DFT results

Be<sub>2</sub>Ge<sub>3</sub>O<sub>8</sub> (space group P2/m, no. 10); r2SCAN; modulus of elasticity in shear 136 GPa; modulus of elasticity 334 GPa